| crystal | system | method | remark | energy of the initial state with respect to the neutral dangling bond plus free HCl [eV] | ETS relative to neutral DB + HCl(g) [eV] | energy change from the isolated neutral dangling bond and gaseous HCl to the final state [eV] | reaction energy from isolated reactants to isolated products [eV] |
|---|---|---|---|---|---|---|---|
| SiO2/Si(110) interface | Si dangling bond (backed by three Si, a centre of the Pb family) near the interface, 0.9 Å into the Si from interface 1, total charge 0, reaction: Si• + HCl → Si-Cl + H | r2SCAN | one path at one site in one model; the released atom ends up bonded, not free; not checked against measurements | 0.87 | 1.05 | -0.14 | 0.72 |